DFT results

PET-OMAD-S (machine-learned potential) gives a neutral W vacancy in TiWPd₂Si₄ [P4/mmm, No. 123] (32-atom simulation cell, with respect to the elemental phases) a ΔE_f of 1.06 eV.
RPBE predicts that neutral antisite Si on the Ti sublattice in TiSi [Cmmm, No. 65] (Si-rich limit, 32-atom supercell) has a ΔE_f of 0.34 eV.
r²SCAN predicts that a neutral S vacancy (site 1 of 3) in ordered TiS₁.₅Se₀.₅ [P3m1, No. 156] (24-atom simulation cell, with respect to the elemental phases) (remark: doubtful: it includes the strain energy of another functional's geometry) has a ΔE_f of 2.89 eV.
GGA-PBEsol gives a neutral S vacancy in a sheet of WSSe (36-atom simulation cell, with respect to the elemental phases) (remark: doubtful: it includes the strain energy of another functional's geometry) a ΔE_f of 3.68 eV.
GGA-PBEsol predicts that a neutral O vacancy in cubic BaMoO₃ (40-atom simulation cell, with respect to the elemental phases) (remark: doubtful: the cell's symmetry or starting geometry may have kept it from a lower structure) has a ΔE_f of 5.88 eV.
optB88-vdW gives a neutral native Si interstitial in ordered Zn₂Ge₀.₅Si₀.₅O₄ [I-4, No. 82] (28-atom simulation cell, with respect to the elemental phases) (remark: doubtful: it includes the strain energy of another functional's geometry) a ΔE_f of 1.92 eV.
GGA-PBEsol gives a neutral Ni vacancy in L11 NiCu [R-3m, No. 166] (Cu-rich limit, 32-atom supercell) a ΔE_f of 1.70 eV.
MACE-MPA-0 (machine-learned potential) gives a neutral interstitial N atom in Cu₂Zn [I4/mmm, No. 139] (27-atom simulation cell, with respect to the elemental phases) a ΔE_f of 1.83 eV.
PET-OMat-S (machine-learned potential) predicts that a neutral S vacancy in ordered Ta₀.₅Nb₀.₅S₀.₅Se₁.₅ [P3m1, No. 156] (24-atom simulation cell, with respect to the elemental phases) (remark: doubtful: it includes the strain energy of another functional's geometry) has a ΔE_f of 2.75 eV.
GGA-PBE gives a neutral N vacancy (next to 3 Si) in HfSi5N8 [I-4] (28-atom cell, from the pure elements) (remark: doubtful: it includes the strain energy of another functional's geometry) a ΔE_f of 4.60 eV.
SevenNet-l3i5 (machine-learned potential) predicts that a neutral Sb vacancy in ordered AlAs₀.₅Sb₀.₅ [P-4m2, No. 115] (32-atom simulation cell, with respect to the elemental phases) has a ΔE_f of 2.54 eV.
AM05 predicts that a neutral Sc vacancy in rock-salt ScN [Fm-3m, No. 225] (Sc-rich limit, 32-atom supercell) (remark: doubtful: it includes the strain energy of another functional's geometry) has a ΔE_f of 9.74 eV.
GGA-PBE predicts that neutral antisite Ga on the In sublattice in CuPt-type In₀.₅Ga₀.₅P (28-atom simulation cell, with respect to the elemental phases) has a ΔE_f of -0.47 eV.
PET-OMat-S (machine-learned potential) gives a neutral W vacancy in W2MoSi6 [C222] (36-atom cell, from the pure elements) a ΔE_f of 2.30 eV.
PET-OMat-S (machine-learned potential) predicts that a neutral Ag interstitial in Ag [Fm-3m] (27-atom cell, from the pure elements) has a ΔE_f of 3.87 eV.
PBE+D3 predicts that neutral antisite Se on the Te sublattice (site 1 of 8) in Bi₃Sb₃SeTe₈ [P1, No. 1] (30-atom simulation cell, with respect to the elemental phases) (remark: doubtful: it includes the strain energy of another functional's geometry) has a ΔE_f of -0.23 eV.